DFT results

crystal, symmetry, case, functional, remark, ²⁷Al isotropic hyperfine coupling constant [MHz], b(²⁷Al) = (A∥ − A_iso)/2 [MHz]
θ-Al2O3, "C2/m, No. 12", "vacancy on the aluminum sublattice (VAl), charge -2, spin 1/2, on the Al site with 4 O at a mean 1.77 Å, about Cs symmetry, nucleus: Al with 4 O at 1.73 to 1.77 Å, 3.18 Å from the atom with the most spin", HSE06, the isotropic part lacks core polarization, -0.48, 0.60